Task: estimate the DFT (PBEsol) result for the FeCr2Se4(010) surface (C2/m) (d_slab = 3.6 Å).
Answer: vacuum work function 4.73 eV